| crystal | symmetry | case | method | result |
|---|---|---|---|---|
| Hf2V2Si3 | P21/c | (110) surface | r2SCAN | E_surf 2.38 J m-2 |
| Na₈UO₆ | R3̄, No. 148 | - | r2SCAN | formation energy per atom -1.87 eV/atom |